C_O (site 8 of 8) in BiTaO₄ in P1̄, no. 2 (substituted fraction x = 1/16) was studied in HSE, where its lattice constant a equals 5.710 angstrom, its length of lattice vector b equals 7.769 angstrom, its lattice parameter c equals 7.779 angstrom, its ⟨d⟩ from the doped site to its 3 NNs equals 2.355 angstrom and its volumetric strain based on volume per atom equals 2.288 %.

Mg₃CuAl₃Ge₂ in P6̄2m, no. 189 was studied in HSE, where its ΔH_f equals -0.2 eV/atom.